* ZnCuLa₄(110) slab [No. 123], 7.9 Å thin film: WC computed band-gap energy 0.0 eV